DFT results

1. gas-phase reaction ZnMe(OtBu) → ZnMe(OH) + Me2C=CH2: ωB97M-V//PBE0-D3(BJ) (remark: not checked against measurements) ΔH_rxn at 298 K 56.4 kJ/mol, reaction Gibbs free energy at 298 K and 1 bar 4 kJ/mol, reaction Gibbs free energy at 500 K and 1 bar -33 kJ/mol, reaction Gibbs free energy at 700 K and 1 bar -70 kJ/mol
2. aqueous conversion of [Ga(C2HO4)(H2O)5]²⁺ (octahedral, singlet, ligand bound by 1 carboxyl O, protonated at carboxyl O) to [Ga(C2HO4)(H2O)4]²⁺ (octahedral, singlet, ligand bound by 2 carboxyl O, protonated at carboxyl O), balanced by liquid water; ligand, in any protonation state: oxalate: ωB97M-V/SMD//B3LYP-D4 with no outer waters (remark: not checked against measurements) standard Gibbs free energy change at 25 °C -1.0 kJ/mol